Simulation summary

ωB97M-V//r2SCAN+rVV10 gives the reaction Zr(hfac)* + 3 F* → Zr vacancy + ZrF3(hfac)(g) at a top Zr atom (originally bonded to 6 F) on amorphous ZrF4 (1.39 nm² cell) (remark: not checked against measurements; one site of one small amorphous model) an etch product desorption energy of 3.16 eV.
HSE06-D3(BJ)//r2SCAN+rVV10 predicts that the reaction AlCl3(CO)* + 3 H* (on O) → Al vacancy holding 3 H + AlCl3(CO)(g) at a top Al atom (originally bonded to 3 O) on pristine amorphous Al2O3 surface (1.11 nm² cell) (remark: not checked against measurements; a state may be metastable; one patch of a glass that a learned potential made) has an etch product desorption energy of 2.61 eV.
rev-vdW-DF2//r2SCAN+rVV10 gives the reaction Hf(OCH3)3* + Cl* → Hf vacancy + HfCl(OCH3)3(g) at a top Hf atom (originally bonded to 4 O and 3 Cl) on Cl-covered monoclinic HfO2(-111), 9.2 Cl atoms/nm² (1.31 nm² cell) (remark: not checked against measurements; includes the strain of a crowded layer; may include a rearrangement of the surface) an etch product desorption energy of 2.70 eV.
RPBE//r2SCAN+rVV10 gives the reaction Ni(CH3)* + Cl* → NiCl(CH3)(g) at the added Ni atom (originally bonded to 4 Cl) on NiCl2(10-14) slab with one more NiCl2 unit (1.44 nm² cell) (remark: not checked against measurements; another spin state is close in energy) an etch product desorption energy of 0.96 eV.
RPBE//r2SCAN+rVV10 predicts that the reaction Hf(NMe2)3* + F* → Hf vacancy + HfF(NMe2)3(g) at a top Hf atom (originally bonded to already come out onto the surface, 6.3 Å from its site, and has 6 F) on fluorinated monoclinic HfO2(-111), with 18.3 F per nm² (in a rebuilt form of the surface, 1.31 nm² cell) (remark: not checked against measurements; the surface has many rebuilt forms, and lower ones may exist; the surface is metastable, as it has a lower form) has an etch product desorption energy of 0.67 eV.
rev-vdW-DF2//r2SCAN+rVV10 predicts that the reaction La(HCOO)2* + F* → La vacancy + LaF(HCOO)2(g) at a top La atom (originally bonded to 9 F) on LaF3(0001) slab (1.33 nm² cell) (remark: not checked against measurements) has an etch product desorption energy of 5.26 eV.
ωB97M-V//r2SCAN+rVV10 gives the reaction Al(HCOO)* + 2 F* → Al vacancy + AlF2(HCOO)(g) at a top Al atom (originally bonded to 5 F) on amorphous AlF3 (1.39 nm² cell) (remark: not checked against measurements; one site of one small amorphous model) an etch product desorption energy of 4.29 eV.
rev-vdW-DF2//r2SCAN+rVV10 predicts that the reaction Ga(HCOO)2* + F* → Ga vacancy + GaF(HCOO)2(g) at a top Ga atom (originally bonded to 3 F and 2 O) on fluorinated beta-Ga2O3(010), 11.6 F/nm² (1.37 nm² cell) (remark: not checked against measurements; the surface is metastable, as it has a lower form) has an etch product desorption energy of 4.78 eV.
ωB97M-V//r2SCAN+rVV10 gives the reaction Hf(py)2* + 4 F* → Hf vacancy + HfF4(py)2(g) (py = pyridine) at a top Hf atom (originally bonded to 6 F) on HfF4(100) slab (1.52 nm² cell) (remark: not checked against measurements; a state may be metastable) an etch product desorption energy of 4.44 eV.
rev-vdW-DF2//r2SCAN+rVV10 gives the reaction Zn(Me2amd)* + F* → Zn vacancy + ZnF(Me2amd)(g) (Me2amd = N,N'-dimethylacetamidinate) at a top Zn atom (originally bonded to 4 F and 1 O) on fluorinated wurtzite ZnO (10-10) surface with an F coverage of 11.9 nm⁻² (1.34 nm² cell) (remark: not checked against measurements; the surface is metastable, as it has a lower form) an etch product desorption energy of 2.55 eV.
r2SCAN+rVV10 gives the reaction Hf(NH3)* + 4 F* → Hf vacancy + HfF4(NH3)(g) at a top Hf atom (originally bonded to 6 F) on amorphous-phase HfF4 (1.39 nm² cell) (remark: not checked against measurements; one site of one small amorphous model) an etch product desorption energy of 3.62 eV.
r2SCAN+rVV10 gives the reaction Mg(acnac)* + Cl* → Mg vacancy + MgCl(acnac)(g) (acnac = 4-iminopent-2-en-2-olate) at a top Mg atom (originally bonded to 5 Cl) on MgCl2(10-14) slab (1.56 nm² cell) (remark: not checked against measurements) an etch product desorption energy of 2.83 eV.
RPBE//r2SCAN+rVV10 predicts that the reaction Ru(HCOO)2* → Ru(HCOO)2(g) at the added Ru atom (originally bonded to 3 Ru) on adatom-bearing Ru(0001) (1.57 nm² cell) (remark: not checked against measurements; its electronic state is in doubt) has an etch product desorption energy of 2.71 eV.
RPBE//r2SCAN+rVV10 predicts that the reaction ScBr* + 2 F* → Sc vacancy + ScF2Br(g) at a top Sc atom (originally bonded to 5 F) on ScF3(100) at its fivefold site (1.62 nm² cell) (remark: not checked against measurements; the vacancy's form may be peculiar to r2SCAN+rVV10) has an etch product desorption energy of 4.46 eV.
rev-vdW-DF2//r2SCAN+rVV10 gives the reaction In(CH3)3* → In vacancy + In(CH3)3(g) at a top In atom (originally bonded to 3 O and 3 F) on fluorinated In2O3(111) surface of the bixbyite phase at a F coverage of 3.4 nm⁻² (1.78 nm² cell) (remark: not checked against measurements; a state may be metastable) an etch product desorption energy of 1.29 eV.